DFT results

Crystal; System; Functional; Remark; Result
gas-phase reaction HCl + cyclo[OSiH2OSiH2OSiH2] → HOSiH2OSiH2OSiH2Cl; "second reactant: a molecular model of a siloxane ring of three Si; surface modeled: silica"; PBE0-D3(BJ)//ωB97X-D3(BJ); "not checked against measurements; part of the path wasn't followed, so the barrier may be higher"; activation enthalpy at 298 K relative to the separated reactants on the singlet surface 69.8 kJ mol⁻¹
the gas-phase silylation Ti(N(CH3)2)3Cp + SiH4 → Ti(N(CH3)2)3(SiH3) + CpH; -; r2SCAN-D4//ωB97X-D3(BJ); not checked against measurements; activation enthalpy at 298 K relative to the separated reactants on the singlet surface 215.1 kJ mol⁻¹
the gas-phase reaction SiCl4 + H2S → SiCl3(SH) + HCl; -; r2SCAN-D4//PBE0-D3(BJ); "not checked against measurements; the barrier from the reactants' complex may be much higher"; one-step barrier height in enthalpy at 298 K with respect to the free reactants 139.9 kJ mol⁻¹
gas-phase ligand-exchange reaction Ga(CH3)3 + SiH2I2 → Ga(CH3)2I + SiH2ICH3; -; CCSD(T)//ωB97X-D3(BJ); "not checked against measurements; its basis overbinds saddles with such heavy atoms, so the barrier is probably too low"; activation enthalpy at 298 K relative to the separated reactants on the singlet surface 87.6 kJ mol⁻¹
insertion reaction MoO2Cl2 + SiF2 → MoO2(SiClF2)Cl in the gas phase; -; ωB97M-V//ωB97X-D3(BJ); "this method missed its lab check on activation energies; a lower saddle may exist"; activation enthalpy at 298 K relative to the separated reactants on the singlet surface 5.8 kJ mol⁻¹
the gas-phase protolysis Pt(CH3)2(cod) + N2H4 → Pt(NH2NH)(CH3)(cod) + CH4; cod: 1,5-cyclooctadiene; ωB97M-V//ωB97X-D3(BJ); this method missed its lab check on activation energies; activation enthalpy at 298 K relative to the separated reactants on the singlet surface 147.4 kJ mol⁻¹
gas-phase reaction Ta(NtBu)(NEtMe)3 + SiH4 → Ta(NtBu)H(NEtMe)2 + SiH3(NEtMe); -; ωB97M(2)//PBE0-D3(BJ); "not checked against measurements; the saddle lies below the separated products"; one-step barrier height in enthalpy at 298 K with respect to the free reactants 38.7 kJ mol⁻¹
the gas-phase ligand exchange SiH2I2 + AlCl3 → SiHClI2 + AlHCl2; -; ωB97M-V//ωB97X-D3(BJ); not checked against measurements; activation enthalpy at 298 K relative to the separated reactants on the singlet surface 63.5 kJ mol⁻¹
gas-phase reaction Ti(OMe)4 + NH3 → Ti(NH2)(OMe)3 + MeOH; -; ωB97M(2)//PBE0-D3(BJ); "not checked against measurements; the saddle lies below the separated products; the barrier from the reactants' complex may be much higher"; one-step barrier height in enthalpy at 298 K with respect to the free reactants 51.0 kJ mol⁻¹
gas-phase reaction CoCp(CO)2 + Si(OH)4 → Co(OSi(OH)3)(CO)2 + CpH; "second reactant: a molecular model of a silanol, in a model with no Si-H; surface modeled: silica"; ωB97M-V//ωB97X-D3(BJ); "not checked against measurements; the saddle lies below the separated products"; Δ‡H at 298 K (triplet PES, referenced to separated reactants) 77.9 kJ mol⁻¹
gas-phase reaction GaMe2(nBu) → GaHMe2 + C4H8; C4H8: 1-butene; r2SCAN-D4//PBE0-D3(BJ); the same calculation in ωB97M-V missed its lab check; one-step activation enthalpy at 298 K 119.2 kJ mol⁻¹
gas-phase reaction SiMe2Cl2 + H2O → SiMe2Cl(OH) + HCl; -; PBE0-D3(BJ); "not checked against measurements; the barrier from the reactants' complex may be much higher"; "one-step barrier height in enthalpy at 298 K with respect to the free reactants 60.6 kJ mol⁻¹; entropy of the transition state relative to the separated reactants at 298 K and 1 bar, single step -148 J/(mol K)"
gas-phase reaction Ta(OMe)5 + SiH4 → TaH(OMe)4 + SiH3(OMe); -; CCSD(T)//PBE0-D3(BJ); "not checked against measurements; the saddle lies below the separated products"; one-step barrier height in enthalpy at 298 K with respect to the free reactants 27.3 kJ mol⁻¹
the gas-phase ligand exchange Zn(CH3)2 + SiH3N(CH3)2 → Zn(N(CH3)2)(CH3) + SiH3CH3; -; r2SCAN-D4//ωB97X-D3(BJ); not checked against measurements; activation enthalpy at 298 K relative to the separated reactants on the singlet surface 70.8 kJ mol⁻¹
gas-phase reaction CH2CCHC(CH2)OH → CH2CCHCCH + H2O; -; r2SCAN-D4//PBE0-D3(BJ); the same calculation in ωB97M-V missed its lab check on main-group barriers; ΔH‡(298 K), single step 275.1 kJ mol⁻¹
gas-phase reaction SiH3(NEt2) → SiH4 + EtN=CHMe; -; r2SCAN-D4//PBE0-D3(BJ); not checked against measurements; one-step activation enthalpy at 298 K 274.2 kJ mol⁻¹
gas-phase reaction InEt2(hmds) + H2O → InEt2(OH) + SiMe3(NHSiMe3); hmds: bis(trimethylsilyl)amido; PBE0-D3(BJ); "not checked against measurements; the saddle lies below the separated products; the reactants first form a complex; the barrier from the reactants' complex may be much higher"; "one-step barrier height in enthalpy at 298 K with respect to the free reactants -28.3 kJ mol⁻¹; entropy of the transition state relative to the separated reactants at 298 K and 1 bar, single step -167 J/(mol K)"
gas-phase reaction Al(CH2CHCH2)(N(CH3)2)2 → Al(CH2CHCH)(N(CH3)2) + HN(CH3)2; -; ωB97M(2)//PBE0-D3(BJ); "the same calculation in ωB97M-V missed its lab check on main-group barriers; the saddle lies below the separated products"; ΔH‡(298 K), single step 154.8 kJ mol⁻¹
gas-phase reaction SiCl3(NHMe) → SiHCl3 + HN=CH2; -; ωB97M(2)//PBE0-D3(BJ); not checked against measurements; one-step activation enthalpy at 298 K 339.6 kJ mol⁻¹
gas-phase formation of RhI(CO)4 and H2 from RhH(CO)4 and HI by protonolysis; -; PBE0-D3(BJ)//ωB97X-D3(BJ); the same calculation in ωB97M-V missed its lab check on activation energies; activation enthalpy at 298 K relative to the separated reactants on the singlet surface 98.0 kJ mol⁻¹
gas-phase reaction Nb(OiPr)5 → Nb(OH)(OiPr)4 + propene; -; ωB97M(2)//PBE0-D3(BJ); not checked against measurements; one-step activation enthalpy at 298 K 223.0 kJ mol⁻¹
gas-phase reaction SiH2(NMe2)2 → SiH3(NMe2) + MeN=CH2; -; r2SCAN-D4//PBE0-D3(BJ); not checked against measurements; one-step activation enthalpy at 298 K 272.0 kJ mol⁻¹
gas-phase reaction W(OMe)6 + NH3 → W(NH2)(OMe)5 + MeOH; -; ωB97M(2)//PBE0-D3(BJ); "not checked against measurements; the barrier from the reactants' complex may be much higher"; one-step barrier height in enthalpy at 298 K with respect to the free reactants 81.1 kJ mol⁻¹
abstraction reaction MoO2F2 + CH3 → MoO2F + CH3F in the gas phase; -; PBE0-D3(BJ)//ωB97X-D3(BJ); the same calculation in ωB97M-V missed its lab check on activation energies; activation enthalpy ΔH‡ at 298 K for the doublet pathway from isolated reactants 91.2 kJ mol⁻¹
gas-phase reaction SiH3(nBu) → SiH2 + butane; -; CCSD(T)//PBE0-D3(BJ); the same calculation in ωB97M-V missed its lab check; one-step activation enthalpy at 298 K 288.4 kJ mol⁻¹
gas-phase reaction P(OMe)3 + H2O → P(OH)(OMe)2 + MeOH; -; PBE0-D3(BJ); "not checked against measurements; the barrier from the reactants' complex may be much higher"; "one-step barrier height in enthalpy at 298 K with respect to the free reactants 148.8 kJ mol⁻¹; entropy of the transition state relative to the separated reactants at 298 K and 1 bar, single step -164 J/(mol K)"
gas-phase reaction WCl5 + SiF(OSiH3)3 → WCl4F + SiCl(OSiH3)3; "second reactant: a molecular model of a fluoride; surface modeled: silica"; PW6B95-D3(BJ)//ωB97X-D3(BJ); "not checked against measurements; strong spin-orbit coupling is left out"; activation enthalpy ΔH‡ at 298 K for the doublet pathway from isolated reactants 64.2 kJ mol⁻¹
gas-phase reaction CH3CH2SH + cyclo[OSiH2OSiH2OSiH2] → CH3CH2SSiH2OSiH2OSiH2OH; "second reactant: a molecular model of a siloxane ring of three Si; surface modeled: silica"; r2SCAN-D4//ωB97X-D3(BJ); not checked against measurements; activation enthalpy at 298 K relative to the separated reactants on the singlet surface 117.0 kJ mol⁻¹
gas-phase ligand-exchange reaction Si(OCH3)4 + AlH3 → SiH(OCH3)3 + AlH2(CH3O); -; r2SCAN-D4//ωB97X-D3(BJ); "not checked against measurements; the saddle lies below the separated products"; activation enthalpy at 298 K relative to the separated reactants on the singlet surface -38.5 kJ mol⁻¹
gas-phase reaction Bi(NEtMe)3 → BiH(NEtMe)2 + MeN=CHMe; -; PBE0-D3(BJ); not checked against measurements; "one-step activation enthalpy at 298 K 179.5 kJ mol⁻¹; molar entropy of activation for one step at 298 K and 1 bar 1 J/(mol K)"
gas-phase reaction HN(CH3)2 + Si(NH2)(OSiH3)3 → NH3 + Si(OSiH3)3(N(CH3)2); "second reactant: a molecular model of an amino group on oxide; surface modeled: silicon oxynitride"; PW6B95-D3(BJ)//ωB97X-D3(BJ); "not checked against measurements; part of the path wasn't followed, so the barrier may be higher"; activation enthalpy at 298 K relative to the separated reactants on the singlet surface 86.0 kJ mol⁻¹
gas-phase reaction MoOF4 + SiH3NHSiH3 → Mo(N(SiH3)2)(OH)F4; "second reactant: a molecular model of an imide bridge; surface modeled: silicon nitride"; ωB97M-V//ωB97X-D3(BJ); not checked against measurements; activation enthalpy at 298 K relative to the separated reactants on the singlet surface 148.5 kJ mol⁻¹